Calculated properties

α-cristobalite SiO2(101) with 4.9 single silanols per nm², reaction Y-O-H* + TiCl4 → Y-O-TiCl3* + HCl (next cycle's ligand exchange; following O-H* + YCp3 → O-Y(C5H5)2* + CpH and then O-Y(C5H5)2* + H2O → O-Y(C5H5)(OH)* + CpH and then O-Y(C5H5)(OH)* + H2O → O-Y(OH)2* + CpH; the grafted Y is bonded to three O and one OH of the surface), 1.63 nm² cell by r2SCAN+rVV10 (remark: a surface group had already gained or lost an atom, unlike in the equation; the starting fragment isn't quite the equation's) => final length of the Ti-O bond formed in the reaction 1.66 angstrom